Calculated properties

PtAlSn in F-43m was studied in r²SCAN, from the optical spectrum, where its ħω_p (Drude) equals 7.24 eV.

Al20Si4P15 in Pmma was studied in r²SCAN, from the optical spectrum, where its ħω_p (Drude) equals 2.43 eV.